Calculated properties

| formula | space group | theory | density of states N(E) averaged over approximately E_F ± 0.2 eV [states/eV per atom] | mean Fermi velocity ⟨v_F⟩ [10⁵ m/s] |
|---|---|---|---|---|
| CdRhNiPb | F-43m, cubic | DFT-LDA | 0.745 | 4.697 |